First-principles data

According to PBEsol, RaIrPtO6 (P312, #149) has an average DOS within approximately ±0.4 eV of the Fermi level of 0.634 states/eV per atom, a spin polarization P close to the Fermi level of 7.20 % and a largest single-site spin moment (m_max) of 0.486 Bohr magnetons.
At the HSE06 level, MnBiO4 (Cmmm, #65) shows an average DOS within approximately ±0.4 eV of the Fermi level of 0.125 states/eV per atom, a spin polarization P close to the Fermi level of 20.95 % and a largest single-site spin moment (m_max) of 3.303 Bohr magnetons.